Computed values

compound; space group; system; method; remark; formation energy E_f [eV]
Y8CP3S4; No. 166; neutral Y vacancy (next to 3 P and 3 S), supercell size: 32 atoms, reference: pure elements; SevenNet-l3i5 (machine-learned potential); -; 3.1
Rb2Zn3O4; No. 15; neutral Zn vacancy (site 2 of 2), supercell size: 36 atoms, reference: pure elements; PBEsol; -; 4.8
Pb2GeBr6; No. 162; neutral Pb on the Br site, supercell size: 27 atoms, reference: pure elements; r²SCAN+rVV10; doubtful; 3.1
La3Au8Al3; No. 2; neutral La vacancy (8-fold site), supercell size: 28 atoms, reference: pure elements; r²SCAN+rVV10+SOC; doubtful: it includes the strain energy of another functional's geometry; 3.9
MgZn6O7; No. 8; neutral O vacancy (site 7 of 7), supercell size: 28 atoms, reference: pure elements; MACE-MPA-0+D3(BJ) (machine-learned potential); -; 5.4
CaF2; P-62m; neutral Ca vacancy (site 1 of 2), 27-atom cell, F-rich; r2SCAN; -; 2.4
Cd4Hg2Se3Te3; No. 6; neutral Hg vacancy (site 2 of 2), supercell size: 24 atoms, reference: pure elements; LAK; doubtful: it includes the strain energy of another functional's geometry; 1.2
TiV2MoN4; P3m1; neutral V vacancy (site 1 of 2), 32-atom cell, from the pure elements; PBEsol; -; 4.6
Sc3Zr3FeBi2; P-62m; neutral Sc vacancy, 27-atom cell, from the pure elements; MACE-MPA-0 (machine-learned potential); -; 1.8
HfZr12Al3; No. 123; neutral Zr vacancy (site 5 of 5), supercell size: 32 atoms, reference: pure elements; MACE-MPA-0 (machine-learned potential); -; 2.2
Ca2Pt4Al3Si; No. 115; neutral Ca on the Pt site (site 1 of 3), supercell size: 30 atoms, reference: pure elements; r2SCAN; -; 3.2
Ca2GeS4; P21; neutral S vacancy (site 1 of 4), 28-atom cell, from the pure elements; PBEsol; -; 1.8
In5Al2Sb7; Imm2; neutral Sb vacancy (site 2 of 4), 28-atom cell, from the pure elements; HSE06; doubtful: it includes the strain energy of another functional's geometry; 3.5
NaAu3ZrTe4; No. 215; neutral Au on the Na site, supercell size: 36 atoms, reference: pure elements; TPSS; doubtful: it includes the strain energy of another functional's geometry; 2.1
ScIr2NiB; No. 123; neutral Ni on the Ir site, supercell size: 30 atoms, reference: pure elements; HSE06; doubtful: it includes the strain energy of another functional's geometry; 0.7
HfPt2S3Se3; No. 156; neutral S vacancy (site 1 of 3), supercell size: 36 atoms, reference: pure elements; HSE06+D3(BJ); doubtful: it includes the strain energy of another functional's geometry; 2.8
MgY2SiO6; No. 148; neutral Mg vacancy, supercell size: 40 atoms, reference: pure elements; r²SCAN+D3(BJ); -; 9.2
Y2InP; No. 166; neutral Y on the In site, supercell size: 28 atoms, reference: pure elements; vdW-DF3-opt1; doubtful: it includes the strain energy of another functional's geometry; 1.7
La2IrPt3Si4; No. 115; neutral C interstitial defect, supercell size: 40 atoms, reference: pure elements; MACE-MPA-0 (machine-learned potential); -; 2.4
TaWMo2Se8; No. 8; neutral native Mo interstitial, supercell size: 24 atoms, reference: pure elements; PET-OMat-S (machine-learned potential); doubtful: it includes the strain energy of another functional's geometry; 1.7
Nb2Pt3S8Se2; No. 164; neutral Se vacancy, supercell size: 45 atoms, reference: pure elements; HSE06+D3(BJ); doubtful: it includes the strain energy of another functional's geometry; 1.8
ScPd5Si; No. 123; neutral Pd vacancy (12-fold site), supercell size: 28 atoms, reference: pure elements; MACE-MPA-0 (machine-learned potential); -; 1.7
Sr2Mg6Zn3; No. 157; neutral Mg vacancy (8-fold site), supercell size: 33 atoms, reference: pure elements; PET-MAD-S 1.6 (machine-learned potential); -; 0.7
beta-RhBi2; -; neutral O interstitial defect, Bi-rich case, periodic cell with 24 atoms; PBEsol; -; -0.5